Computed values

r2SCAN meta-GGA gives Si_Hf in monoclinic hafnium oxide (charge state 0, optimized geometry with off-center Si) an interatomic distance between Si and the 4th nearest of the oxygen atoms neighboring it or its starting position of 1.73 Å, a Si–O stretching force constant for the 4th nearest O among the neighbors of Si and of its initial site of 10.3 eV/Å², an interatomic distance between Si and the 5th nearest of the oxygen atoms neighboring it or its starting position of 2.66 Å, a Si–O stretching force constant for the 5th nearest O among the neighbors of Si and of its initial site of -3.2 eV/Å², an interatomic distance between Si and the 6th nearest of the oxygen atoms neighboring it or its starting position of 2.79 Å and a Si–O stretching force constant for the 6th nearest O among the neighbors of Si and of its initial site of -2.7 eV/Å².
r2SCAN meta-GGA predicts that Se_O in t-zirconia (remark: this charge state isn't settled) has a nearest-neighbour Se–O distance, charge state +6 of 1.75 Å, a distance of the Se atom from the lattice site, charge +6 of 1.96 Å, a nearest-neighbour Se–O distance, charge state +2 of 1.86 Å, a distance of the Se atom from the lattice site, charge +2 of 0.45 Å, a nearest-neighbour Se–Zr distance, charge state 0 of 2.46 Å and a distance of the Se atom from the lattice site, charge 0 of 0.35 Å.
B2GP-PLYP-D3(BJ)//ωB97X-D3(BJ) gives the vapor-phase elimination of atomic F from CF₃NF₂ to give NF₂CF₂ (parent molecule: pentafluoromethylamine) (remark: not checked against measurements) a bond dissociation energy at 0 K of 5.27 eV.
rev-vdW-DF2 gives SiH4 adsorbed on Mo(110) (remark: some starts fell apart, so it may be short-lived) a closest Si(ads)–Mo(surf) contact of 2.51 Å, a closest H(ads)–Mo(surf) contact of 1.82 Å and a longest silicon-hydrogen bond length in the adsorbate of 1.77 Å.
PBE0-D3(BJ)//ωB97X-D3(BJ) gives the vapor-phase elimination of atomic Br from GaHBr₂ to give GaHBr (remark: not checked against measurements) a bond dissociation energy at 0 K of 3.69 eV.
r2SCAN+rVV10 gives NiCp2 adsorbed on bare Ru(0001) (molecular adsorbate, areal density 0.99 nm⁻²) (remark: partly dissociated, with a bond stretched by over 18%) a shortest bond length between an Ni atom of the adsorbate and an Ru atom of the surface of 2.35 Å, a shortest bond length between an C atom of the adsorbate and an Ru atom of the surface of 2.19 Å, a shortest bond length between an H atom of the adsorbate and an Ru atom of the surface of 1.92 Å, a largest Δd(Ni-C) on adsorption of 1.492 Å, a largest Δd(C-H) on adsorption of 0.064 Å and a largest C-C bond length change upon adsorption of 0.048 Å.
transition-state theory on r2SCAN+rVV10 gives the reaction Si-O + H2O → Si-OH + H-O of one molecule with one Si-O bond in MgSiO₃ in non-crystalline form (for one 1.55 Å Si–O bond chosen for a low-energy transition state, attacked Si bonded to 4 O, leaving O bonded to 1 Si and 1 Mg with a bond angle of 151°) (remark: not checked against measurements; a learned potential made the glass; other bonds change too; the search is unsure in glasses with a metal; includes the molecule's move from another atom, where it may react more easily; rough, as the saddle's unstable mode wasn't resolved; the attacked bond doesn't fully break; no tunnelling or back reaction) a lg k at 400 °C (rate constant k in s⁻¹, reactant molecule already beside the bond) of 9.7 and a lg k at 900 °C (rate constant k in s⁻¹, reactant molecule already beside the bond) of 11.3.
HSE06 hybrid DFT predicts that B_Si in α-silicon nitride (6c Wyckoff site, 4 N neighbors, mean distance 1.73 Å) (remark: a further charge may be stable; not checked against measurements) has a highest stable charge state of 0.00 e and a lowest charge state that is stable of -1 e.
ωB97X-D3(BJ) predicts that gaseous NHBr⁻ (triplet, in loosely held pieces, anion of: bromohydridonitrogen) has a ZPVE of 0.257 eV.
rev-vdW-DF2 on r2SCAN+rVV10 geometries gives single Ti atom on freestanding pristine monolayer 1H-MoSe₂ (remark: the same calculation in r2SCAN+rVV10 missed its lab check; a lower state that displaces an atom of the sheet isn't counted) an E_b at the lowest-energy site, relative to the free atom (positive = bound) of 2.88 eV.
r2SCAN meta-GGA predicts that an O vacancy in a TiN(111)/orthorhombic Hf₀.₅Zr₀.₅O₂/TiN(111) stack with 5.6 extra O atoms per nm² (in Hf₀.₅Zr₀.₅O₂ (orthorhombic), d = 8.9 Å from the outer electrode plane at interface 1, bonded neighbors 2 Hf + 2 Zr, 6.3x10^13 cm^-2) (remark: one site in one model; not checked against measurements) has an E_f(E_F,electrode) relative to molecular O₂ of 6.36 eV, a ΔE(O at this site → O interstitial inside the metal electrode), negative if downhill of 7.49 eV, a ΔE_scav for O from this site into a N vacancy already present in the electrode (< 0 favourable) of 1.43 eV and an O transfer energy from this site to the nearer interface (negative = favourable) of 1.74 eV.
transition-state theory on optB88-vdW//r2SCAN+rVV10 (no better than guessing on published processes) predicts that the initial uptake of HfCl4 after the inhibitor aniline (100 Pa; a layer with a one-molecule gap in each cell wherever it stays) on uncovered NiAl(110) compared with amorphous SiO₂ having an OH density of 4.1 nm⁻² (10 Pa precursor partial pressure) (remark: r2SCAN+rVV10 missed its lab check on sticking probabilities; first steps on ideal surfaces, not a film's selectivity; one patch of a glass that a learned potential made; the limits are for a further step that takes 1 s or no time; the slab has a lower form; this approach missed its lab check on selectivity; uptake on NiAl(110) is rough) has a lower-bound log₁₀ uptake-rate ratio, NiAl(110)/SiO₂, at 150 °C of -10.8, a lower-bound log₁₀ uptake-rate ratio, NiAl(110)/SiO₂, at 250 °C of -7.6, a lower-bound log₁₀ uptake-rate ratio, NiAl(110)/SiO₂, at 350 °C of -8.9, an upper bound of the log10 uptake-rate ratio of NiAl(110) to SiO₂ at 150 °C of -1.1, an upper bound of the log10 uptake-rate ratio of NiAl(110) to SiO₂ at 250 °C of 0.0 and an upper bound of the log10 uptake-rate ratio of NiAl(110) to SiO₂ at 350 °C of 0.1.
GGA-PBEsol gives the band of the O-H stretch of weakly hydrogen-bonded OH bonded to Hf and three Mg (2 modes per cell) at the reacting site after the step O-H* + HfCl4 → O-HfCl3* + HCl on hydroxylated MgO(111), with 13.1 bridging OH per nm² (0.9 nm² supercell) (remark: the product may have lower forms) an average bond length for the stretching mode of 0.981 Å.
transition-state theory on rev-vdW-DF2//r2SCAN+rVV10 predicts that the reaction Mo(NtBu)2(NMe2)2 → Mo(NtBu)(NMe2)2* + NtBu* (Mo(NtBu)2(NMe2)2 = bis(tert-butylimido)bis(dimethylamido)molybdenum) at a full inhibitor layer of acetylacetone (enol) (bound by Hacac → C5H7O2* + ½ H2; 2.7 per nm²) on bare W(110) (1.48 nm² cell, gas at 10 Pa) (remark: not checked against measurements; from a constrained structure, not a true saddle; with estimated vibrations) has a lg(k/s⁻¹) for the reaction starting from the adsorbed state, 250 °C of -72.6.
LAK on r2SCAN geometries predicts that an O atom (bonded to 1 In, 1 Ga and 1 Zn; 3.82 Å from the defect) at interstitial H (charge +1; as a hydroxyl; nearest metals Ga at 2.4 Å, Zn at 2.7 Å, Zn at 2.9 Å, Zn at 2.9 Å and Ga at 3.1 Å) in InGaZnO₄ in a low-density amorphous state at 5.24 g/cm³ (remark: such values missed their lab check; a learned potential made the glass) has a ¹⁷O quadrupole coupling C_Q (eQV_zz/h) of 5.05 MHz.
HSE06 hybrid DFT gives O on C's site next to interstitial O in 4H-SiC (space group P63mc) (4H polytype, charge +1, spin 1/2, on the hexagonal site of C, about Cs symmetry, nucleus: C with 4 Si at 1.87 to 1.89 Å, 1.89 Å from the atom with the most spin) (remark: this charge is never the stable one) a ¹³C Fermi contact term a of 35.4 MHz, a b(¹³C) (where A∥ = a + 2b) of 5.51 MHz, a Voronoi spin population of the atom of 0.068 electrons, a l = 0 projected spin population in the atom's PAW sphere of 0.005 electrons and a p contribution to the site's PAW-sphere spin magnetisation of 0.023 electrons.